transition-state theory on rev-vdW-DF2//r²SCAN+rVV10 run on Nb(110) at a terrace loading of 7.3 F/nm², etch step *NbF2 + *F → NbF3(g) (the Nb is an adatom, and takes F from the terrace), 1.23 nm² surface cell (remark: not checked against measurements; the products lie above the transition state) finished: log10 k for crossing the barrier at 25 °C (k in s⁻¹) = 1.8, log10 k for crossing the barrier at 250 °C (k in s⁻¹) = 6.6, log10 k for crossing the barrier at 600 °C (k in s⁻¹) = 9.2